Simulation summary

Formula & Symmetry & Theory & Remark & Magnetization M [Bohr magnetons per atom] \\
\hline
Y2PS & R-3m & r2SCAN+rVV10 & - & 0.00 \\
rocksalt lead sulphide & - & optB86b-vdW & - & 0.00 \\
Y₅Al₂O₂ & Imma & r2SCAN & - & 0.00 \\
Ta2PtC & P63/mmc & r2SCAN & - & 0.00 \\
Ti₃NbIn₂N₂ & P3m1 & r2SCAN & the magnetic order is undecided & 0.02 \\
tetragonal Ruddlesden-Popper Sr₃Hf₂O₇ & - & r2SCAN & - & 0.00 \\
TmBi2O4Br & P4/mmm & r2SCAN & 4f moments left out & 0.00 \\
YRh₂Si & P6₃/mmc & r2SCAN+rVV10 & - & 0.00 \\